wurtzite CoO(0001) with 5.7 bridging OH per nm² (a model of native cobalt oxide), reaction Ru(tmm)(CO)3 → C7H5O3Ru* + H* (by C-H scission, and then H2O leaves to the gas; Ru(tmm)(CO)3 = tricarbonyl(trimethylenemethane)ruthenium) at a full inhibitor layer of aniline (bound by aniline + OH* → C6H6N* + H2O; 3.6 per nm²), A = 1.40 nm² per cell | r2SCAN+rVV10 (remark: not checked against measurements; other bonds change too) | reaction energy (from the separated reactants to the adsorbed products): 1.00 eV
OH-terminated amorphous HfO₂ (6.7 OH nm⁻²), reaction O-H* + Y(MeCp)3 → O-Y(MeCp)2* + MeCpH (Y(MeCp)3 = tris(methylcyclopentadienyl)yttrium) at a full inhibitor layer of aniline (bound by aniline + OH* → C6H6N* + H2O; 4.2 per nm²), less one molecule per cell,, A = 1.19 nm² per cell | rev-vdW-DF2//r2SCAN+rVV10 (remark: not checked against measurements; a surface atom is drawn up, over an unknown barrier; one patch of a glass that a learned potential made) | reaction energy (from the separated reactants to the adsorbed products): 1.20 eV
dimerized Si(100)-(2×1) slab bearing one NH₂ per dimer along one side of the row and one H per dimer along the other, Mo(CO)6 adsorbed, surface cell area 1.18 nm², p = 10 Pa | transition-state theory on r2SCAN+rVV10 (remark: not checked against measurements) | log10 of the equilibrium fractional coverage by the intact molecule, ignoring reactions (250 °C): -9.2
Ru(0001) (clean surface), reaction Hf(NMe2)4 → C8H23HfN4* + H* (by C-H scission; Hf(NMe2)4 = tetrakis(dimethylamido)hafnium) at a full inhibitor layer of octylphosphonic acid (bound by OctPO3H2 → PC8H18O3* + ½ H2; 5.7 per nm²), less one molecule per cell,, surface cell area 1.57 nm², p = 10 Pa | transition-state theory on rev-vdW-DF2//r2SCAN+rVV10 (remark: not checked against measurements; from a constrained structure, not a true saddle; the reference layer relaxed to a lower form; with estimated vibrations) | log10 of the rate constant of the reaction from the adsorbed state in s⁻¹ (250 °C): -55.2
a-Ta₂O₅/O-MoH(C₅H₅)₂* with 4.7 OH nm⁻², formed via O-H* + MoCp2H2 → O-MoH(C₅H₅)₂* + H₂, reaction MoH(C5H5)2* + H2 → MoH2(C5H5)2* + H* (with that H on an atom that held the fragment, and then MoC10H12 leaves to the gas), surface cell area 1.27 nm², p = 10 Pa | transition-state theory on rev-vdW-DF2//r2SCAN+rVV10 (remark: not checked against measurements; a lower path may exist; an upper limit; one patch of a glass that a learned potential made; the precursor's own reaction is doubtful; the slab has a lower form) | log10 of the net rate per site in s⁻¹, ignoring competing reactions (150 °C): -10.0 | log10 of the net rate per site in s⁻¹, ignoring competing reactions (250 °C): -7.4 | log10 of the net rate per site in s⁻¹, ignoring competing reactions (350 °C): -5.6 | log10 of the net rate per site in s⁻¹, ignoring competing reactions (450 °C): -4.3
Co(0001) (clean surface), reaction CCTBA → Co2(CO)5(C6H10)* + CO* (CCTBA = dicobalt hexacarbonyl tert-butylacetylene), A = 1.47 nm² per cell | RPBE//r2SCAN+rVV10 (remark: r2SCAN+rVV10 missed its lab check on barriers; from a constrained structure, not a true saddle) | activation barrier (from the adsorbed state): 0.33 eV | transition-state energy (relative to the separated reactants): -0.31 eV
Pt(111) (clean surface), reaction [C5H4N]* + MoO2Cl2 → Cl* + [C5H4N]MoO2Cl* at a full inhibitor layer of pyridine (bound by pyridine → C5H4N* + ½ H2; 4.2 per nm²), surface cell area 1.67 nm², p = 10 Pa | transition-state theory on r2SCAN+rVV10 (remark: not checked against measurements; an unconfirmed saddle; the adsorbed precursor is ionized, so this holds only at about one per cell; the product can fall back, so it assumes a further step that takes 1 s; with estimated vibrations) | log10 of the net rate per site in s⁻¹, ignoring competing reactions (250 °C): -17.1 | log10 of the net rate per site in s⁻¹, ignoring competing reactions (400 °C): -16.2 | log10 of the net rate per site in s⁻¹, ignoring competing reactions (550 °C): -15.6
pristine (100) surface of TiN, Mo(CO)6 adsorbed on a full inhibitor layer of butanal (bound by butanal → C4H7O* + ½ H2; 5.6 per nm²), A = 1.78 nm² per cell | r2SCAN+rVV10 (remark: not checked against measurements) | molecular adsorption energy (negative if bound): -0.56 eV